Computed values

With optB88-vdW//rev-vdW-DF2, we obtain for the reaction Al(N(CH3)2)3F* → Al(N(CH3)2)2F* + N(CH3)2* on Al/Ru-terminated RuAl(110) (remark: this method puts whole depositions too far uphill) a reaction energy with each species adsorbed separately of -0.36 eV.

With optB88-vdW//rev-vdW-DF2, we obtain for the Ir(100) surface reaction Cp + O → cyclo[CCHCHCHCH] + OH (all species adsorbed) (remark: not checked against measurements) a reaction energy with each species adsorbed separately of 0.56 eV.